DFT results

We ran DFT-r2SCAN on FeGaN2 (P3m1) and found that its mass density is 5.60 g/cc, its decomposition energy (negative if stable) is 65 meV atom⁻¹ and its E_coh per atom is 4.61 eV atom⁻¹.
We ran DFT-r2SCAN on IrAu2Pt2O5 (Pmn2_1) and found that its mass density is 13.96 g/cc, its decomposition energy (negative if stable) is 78 meV atom⁻¹, its E_coh per atom is 4.46 eV atom⁻¹ and its electronic density of states at the Fermi level N(EF) is 0.35 per eV per atom.
We ran DFT-r2SCAN on VRhO4 (Cmcm) and found that its mass density is 5.02 g/cc, its decomposition energy (negative if stable) is -39 meV atom⁻¹ and its E_coh per atom is 5.44 eV atom⁻¹.
We ran DFT-r2SCAN on Mg3Sr2O5 (Pmmn) and found that its mass density is 4.20 g/cc, its decomposition energy (negative if stable) is 69 meV atom⁻¹ and its E_coh per atom is 5.20 eV atom⁻¹.
When InGe3N3 (P-3) is calculated with DFT-r2SCAN, the mass density is 5.59 g/cc, the decomposition energy (negative if stable) is 172 meV atom⁻¹, the E_coh per atom is 4.01 eV atom⁻¹ and the electronic density of states at the Fermi level N(EF) is 0.12 per eV per atom.
We ran DFT-r2SCAN on VTaGe2 (C2/m) and found that its mass density is 9.17 g/cc, its decomposition energy (negative if stable) is 235 meV atom⁻¹, its E_coh per atom is 5.22 eV atom⁻¹ and its electronic density of states at the Fermi level N(EF) is 0.40 per eV per atom.
When Sc2SnGe (P21/m) is calculated with DFT-r2SCAN, the mass density is 5.46 g/cc, the decomposition energy (negative if stable) is 62 meV atom⁻¹, the E_coh per atom is 4.53 eV atom⁻¹ and the electronic density of states at the Fermi level N(EF) is 0.50 per eV per atom.
When Si4O7 (R-3) is calculated with r2SCAN+U, the mass density is 2.19 g/cc.
When Sc6Si (C2/m) is calculated with DFT-r2SCAN, the mass density is 3.04 g/cc, the decomposition energy (negative if stable) is 62 meV atom⁻¹, the E_coh per atom is 4.37 eV atom⁻¹ and the electronic density of states at the Fermi level N(EF) is 0.79 per eV per atom.
When Sn3PbTe4 (Pm-3m) is calculated with r2SCAN+rVV10, the mass density is 6.88 g/cc, the decomposition energy (negative if stable) is 5 meV atom⁻¹ and the E_coh per atom is 3.27 eV atom⁻¹.
In the lab, NbAs (tetragonal, I41md) shows a density of 7.93 g/cm³. We ran r2SCAN+rVV10 on NbAs (P-6m2) and found that its mass density is 7.98 g/cc, its E_coh per atom is 5.73 eV atom⁻¹ and its electronic density of states at the Fermi level N(EF) is 0.174 per eV per atom.
When Al3CdSb5 (P6_3/mmc) is calculated with r2SCAN+rVV10, the mass density is 5.48 g/cc, the decomposition energy (negative if stable) is 257 meV atom⁻¹, the E_coh per atom is 2.87 eV atom⁻¹ and the electronic density of states at the Fermi level N(EF) is 0.41 per eV per atom.
We ran DFT-r2SCAN on ScW4B (Cmcm) and found that its mass density is 14.80 g/cc, its decomposition energy (negative if stable) is 112 meV atom⁻¹, its E_coh per atom is 7.13 eV atom⁻¹ and its electronic density of states at the Fermi level N(EF) is 0.43 per eV per atom.
We ran DFT-r2SCAN on Al3GaO6 (P-1) and found that its mass density is 4.27 g/cc, its decomposition energy (negative if stable) is 13 meV atom⁻¹ and its E_coh per atom is 6.06 eV atom⁻¹.
When AlSi (R-3m) is calculated with DFT-r2SCAN, the mass density is 2.16 g/cc, the decomposition energy (negative if stable) is 245 meV atom⁻¹, the E_coh per atom is 3.89 eV atom⁻¹ and the electronic density of states at the Fermi level N(EF) is 0.30 per eV per atom.
When FeGeS2 (C2/c) is calculated with r2SCAN+rVV10, the mass density is 3.51 g/cc, the decomposition energy (negative if stable) is 71 meV atom⁻¹ and the E_coh per atom is 4.15 eV atom⁻¹.